Calculated properties

Calculations on H2O adsorbed on hydroxylated anatase TiO2(001), with 4.7 terminal OH per nm² (coverage 0.78 per nm², intact) with rev-vdW-DF2//r²SCAN+rVV10 (remark: not checked against measurements; the real surface's reconstruction is left out) yield an energy of adsorption, negative when adsorption is favorable of -0.67 eV.
Calculations on MgCp2 adsorbed on bare monoclinic HfO2(-111) (adsorbed as the whole molecule, 0.76 per square nanometre) with rev-vdW-DF2//r²SCAN+rVV10 (remark: not checked against measurements; partly dissociated, with a bond stretched by over 18%) yield an energy of adsorption, negative when adsorption is favorable of -1.90 eV.
Calculations on SiH2(NHtBu)2 adsorbed on hydroxylated monoclinic ZrO2(-111), with 4.5 bridging OH per nm² (adsorbed as the whole molecule, 0.75 per square nanometre) with rev-vdW-DF2//r²SCAN+rVV10 (remark: not checked against measurements; a bond of the surface opens) yield an energy of adsorption, negative when adsorption is favorable of -1.46 eV.
Calculations on HCl on NH₂-functionalized α-cristobalite SiO₂(101) (4.9 NH₂ per nm²) (adsorbed as the whole molecule, 0.61 per square nanometre) with rev-vdW-DF2//r²SCAN+rVV10 (remark: not checked against measurements; the surface is metastable, as it has a lower form; at best metastable, as a reacted form is lower in r2SCAN+rVV10) yield an energy of adsorption, negative when adsorption is favorable of -0.41 eV.
Calculations on atomic N adsorbed on bare Mo(110) (coverage 0.89 per nm²) with RPA@PBEsol//r²SCAN+rVV10 (remark: not checked against measurements) yield an energy of adsorption, negative when adsorption is favorable of -6.34 eV.
Calculations on ZrCl₄ adsorbed on a freestanding MoS₂ monolayer with one S vacancy per 16 top-layer S sites (adsorbed as the whole molecule, 0.72 per square nanometre) with RPBE-D3//r²SCAN+rVV10 (remark: not checked against measurements) yield an energy of adsorption, negative when adsorption is favorable of -0.57 eV.
With ωB97M-V//r²SCAN+rVV10, we obtain for isobutene adsorbed on hydroxylated α-Al2O3(0001), with 15.3 bridging OH per nm² (adsorbed as the whole molecule, 0.73 per square nanometre) (remark: not checked against measurements) an energy of adsorption, negative when adsorption is favorable of -0.54 eV.
Calculations on atomic H adsorbed on fluorinated bixbyite In2O3(111), with 10.1 F per nm² (adsorbate loading of 0.56 per nm²) with rev-vdW-DF2//r²SCAN+rVV10 (remark: not checked against measurements; a self-trapped state could be lower; the gap nearly closes, so it's sensitive to the cell and method; one of several forms of this termination) yield an energy of adsorption, negative when adsorption is favorable of -3.49 eV and an adsorption energy relative to ½ H₂ of -1.06 eV.
Calculations on CH₃CHCHN(CH₃)CH₃(ads) on NiSi(111) with Ni/Si termination with r²SCAN+rVV10//rev-vdW-DF2 (remark: the same calculation in rev-vdW-DF2 missed its lab check) yield an Ead (negative = bound) of -2.38 eV and a formation energy E_f with respect to gaseous CH₄, NH₃ and H₂ of 3.26 eV.
With RPA@PBEsol//r²SCAN+rVV10, we obtain for HfCl₄ adsorbed on H-terminated Ge(100)-(2×1) with one H per dimer atom (adsorbed as the whole molecule, 0.78 per square nanometre) (remark: not checked against measurements) an energy of adsorption, negative when adsorption is favorable of -0.50 eV.
Calculations on SiH₄ adsorbed on CH₃-terminated Si(111), with one CH₃ on each top Si atom (adsorbed as the whole molecule, 0.87 per square nanometre) with rev-vdW-DF2//r²SCAN+rVV10 (remark: not checked against measurements) yield an energy of adsorption, negative when adsorption is favorable of -0.14 eV.
With HSE06-D3//r²SCAN+rVV10, we obtain for Ti(NMe2)4 adsorbed on β-Si3N4(0001) with 6.0 NH2 and 6.0 NH per nm² (adsorbed as the whole molecule, 0.67 per square nanometre) (remark: not checked against measurements) an energy of adsorption, negative when adsorption is favorable of -0.89 eV.